Zn₃SSe₂ (space group P3m1)
functional: r²SCAN
volume per atom: 21.6 Å^3/atom